compound; symmetry; method; result
Zr₅Sn; #65; r2SCAN; "nearest neighbours (Zr–Sn) 3.09 Å; nearest neighbours (Zr–Zr) 3.09 Å"
Pb₅GeCl₁₂; #12; r2SCAN+rVV10; "nearest neighbours (Ge–Cl) 2.71 Å; nearest neighbours (Pb–Cl) 2.88 Å"
ScRuIn; #63; r2SCAN; "nearest neighbours (Sc–Ru) 2.69 Å; nearest neighbours (Ru–In) 2.75 Å"
Nb₄V₂C₃S₃; #15; r2SCAN; "nearest neighbours (V–C) 2.10 Å; nearest neighbours (Nb–C) 2.18 Å; nearest neighbours (V–S) 2.56 Å"
Tl₃Mn₂SbSe₆; #12; r2SCAN+rVV10; "nearest neighbours (Mn–Se) 2.65 Å; nearest neighbours (Sb–Se) 2.81 Å; nearest neighbours (Tl–Se) 3.09 Å"
InTaO4; Cmmm; r2SCAN; "nearest neighbours (Ta–O) 1.96 Å; nearest neighbours (In–O) 2.12 Å"
K₃Ba₂PaSe₆; #12; r2SCAN+rVV10; "nearest neighbours (Pa–Se) 2.80 Å; nearest neighbours (Ba–Se) 3.23 Å; nearest neighbours (K–Se) 3.25 Å"
C₁₄H₁₄N₂O₄S; #2; r2SCAN+rVV10; "nearest neighbours (H–N) 1.02 Å; nearest neighbours (C–H) 1.08 Å; nearest neighbours (O–N) 1.23 Å; nearest neighbours (C–C) 1.38 Å; nearest neighbours (C–N) 1.38 Å; nearest neighbours (O–S) 1.44 Å"
La3SiN; P4/mbm; r2SCAN+rVV10; "nearest neighbours (La–N) 2.52 Å; nearest neighbours (La–Si) 3.19 Å"
BaSrAuGe2Si; Fmmm; r2SCAN; "nearest neighbours (Ge–Si) 2.44 Å; nearest neighbours (Au–Si) 2.49 Å; nearest neighbours (Sr–Si) 3.42 Å; nearest neighbours (Ba–Au) 3.45 Å"
Ag₄CuCl₇; #8; r2SCAN+U+rVV10; "nearest neighbours (Cu–Cl) 2.27 Å; nearest neighbours (Ag–Cl) 2.48 Å"
NiZr₆N₃; #11; r2SCAN; "nearest neighbours (Zr–N) 2.22 Å; nearest neighbours (Ni–Zr) 2.51 Å"
MoRu₃Ga₂; #123; r2SCAN; "nearest neighbours (Ru–Ga) 2.58 Å; nearest neighbours (Mo–Ru) 2.65 Å"
VCrMnRu; #216; r2SCAN; "nearest neighbours (Cr–Mn) 2.60 Å; nearest neighbours (V–Cr) 2.60 Å; nearest neighbours (V–Ru) 2.60 Å"
TbPd₂Ge₂; #139; r2SCAN; "nearest neighbours (Ge–Ge) 2.42 Å; nearest neighbours (Pd–Ge) 2.50 Å; nearest neighbours (Tb–Ge) 3.23 Å"
La₂Zn₂Al₃; #12; r2SCAN; "nearest neighbours (Zn–Al) 2.63 Å; nearest neighbours (Al–Al) 2.65 Å; nearest neighbours (La–Al) 3.18 Å"
Ba₂Pd₃Zn₅; #72; r2SCAN; "nearest neighbours (Pd–Zn) 2.57 Å; nearest neighbours (Ba–Pd) 3.34 Å"
Na₄MnIn₃Se₈; #166; r2SCAN; "nearest neighbours (Mn–Se) 2.67 Å; nearest neighbours (In–Se) 2.76 Å; nearest neighbours (Na–Se) 2.99 Å"
CaLaCrWO₆; #7; r2SCAN+U; "nearest neighbours (Cr–O) 1.96 Å; nearest neighbours (W–O) 2.00 Å; nearest neighbours (Ca–O) 2.38 Å; nearest neighbours (La–O) 2.39 Å"
Rb3Ca2CuCl9; C2/m; r2SCAN+rVV10; "nearest neighbours (Cu–Cl) 2.25 Å; nearest neighbours (Ca–Cl) 2.66 Å; nearest neighbours (Rb–Cl) 3.29 Å"
Cu₃NiF₆; #12; r2SCAN+U; "nearest neighbours (Cu–F) 1.84 Å; nearest neighbours (Ni–F) 1.96 Å"
MnAu₆Sn; #123; r2SCAN; "nearest neighbours (Au–Au) 2.87 Å; nearest neighbours (Mn–Au) 2.87 Å; nearest neighbours (Au–Sn) 2.92 Å"
La₄ZnGe₃; #25; r2SCAN; "nearest neighbours (Zn–Ge) 2.62 Å; nearest neighbours (Ge–Ge) 2.69 Å; nearest neighbours (La–Ge) 3.18 Å; nearest neighbours (La–Zn) 3.21 Å"
BaCeCuSe₃; #63; r2SCAN+rVV10; "nearest neighbours (Cu–Se) 2.45 Å; nearest neighbours (Ce–Se) 2.91 Å; nearest neighbours (Ba–Se) 3.25 Å"